First-principles data

formula & space group & method & elastic modulus C$_{13}$ [GPa] & elastic modulus C$_{33}$ [GPa] & elastic modulus C$_{44}$ [GPa] & Poisson's ratio (Voigt–Reuss–Hill average) & aggregate compressional wave velocity V$_{P}$ [km/s] & aggregate shear-wave velocity V$_{S}$ [km/s] \\
\hline
AuPd$_{2}$Zr & I4/mmm & PBEsol & 147.9 & 273.1 & 94.29 & 0.321 & 4.781 & 2.454 \\
ordered Li$_{3}$As$_{0.5}$Sb$_{0.5}$ & P-6m2 & PBEsol & 2.09 & 85.24 & 18.46 & 0.176 & 4.919 & 3.085 \\
RbKSe & P4/nmm & PBEsol & 12.37 & 32.14 & 6.69 & 0.296 & 2.873 & 1.545 \\
AlMnW & I4mm & PBEsol & 166.5 & 299.5 & 132.5 & 0.266 & 5.904 & 3.332 \\